Task: estimate the DFT-r2SCAN result for Sr₄BiTe₂Br (100) [I4/mmm, No. 139] (13.2 Å film).
Answer: computed direct gap Eg,dir 1.446 eV

Task: estimate the DFT-PBEsol result for Si substituting for Al in Sc5In2Al [Fmmm] (1 in 4) (remark: doubtful: it relaxed to a cell whose proportions differ from the given one's by over 8%).
Answer: density of states N(E) averaged over approximately EF ± 0.4 eV 1.192 states/eV per atom

Task: estimate the WC result for In₄GaAs₅ (100) [I4̄, No. 82] (14.2 Å film) (remark: doubtful: it includes the strain energy of another functional's geometry).
Answer: E_surf 0.80 J m⁻²

Q: What does r2SCAN+rVV10 give for a 2D form of Mn₂NiO₈ [P3̄, No. 147] (3 layers)?
A: The cleaving energy is 0.32 J m⁻².

Q: What does DFT-HSE06 give for InVSe₂ (112̄0) [P6̄m2, No. 187] (4.9 Å film) (remark: doubtful)?
A: The computed energy band gap is 0.25 eV.

Task: estimate the r2SCAN+rVV10 result for the (110) surface of VCrMnGe [F-43m] (8.1 Å film) (remark: doubtful).
Answer: density of states N(E) averaged over approximately EF ± 0.2 eV 0.524 states/eV per atom, spin polarization near the Fermi level -1.87 % and maximum atom-resolved spin moment 3.246 Bohr magnetons

Task: estimate the vdW-DF-cx result for Ti₅AlSb₂ (101) [I4/mcm, No. 140] (4.6 Å film).
Answer: work function φ 3.70 eV

Q: What does DFT-r2SCAN give for the (001) surface of MoAl [Fd-3m] (6.2 Å film)?
A: The E_surf is 2.40 J m⁻².

Q: What does r2SCAN+SOC give for BaPdSiGe₂ (100) [I4mm, No. 107] (9.0 Å film)?
A: The density of states N(E) averaged over approximately EF ± 0.2 eV is 0.417 states/eV per atom.

Q: What does DFT-r2SCAN give for Zr5Cu3 [P4/mmm]?
A: The density of states N(E) averaged over approximately EF ± 0.4 eV is 0.815 states/eV per atom.

Task: estimate the r2SCAN+SOC result for BaMg₃Ga₂ [C2/m, No. 12].
Answer: density of states N(E) averaged over approximately EF ± 0.4 eV 0.435 states/eV per atom

Q: What does DFT-PBEsol give for an As substitutional on Ge in Mg₂Cu₃Ge [R3̄m, No. 166] (1 in 4)?
A: The substitutional energy is 0.13 eV.